How well do first-principles methods describe C36 TaCo2 (P63/mmc)?

Lattice constant a
- calculated, PBEsol: 4.698 Å
- experiment: 4.73 Å (C36)
- experiment: 4.7 Å (γ, hexagonal)
- experiment: 4.747 Å (C36)

Lattice constant c
- calculated, PBEsol: 15.32 Å
- experiment: 15.42 Å (γ, hexagonal)
- experiment: 15.47 Å (C36)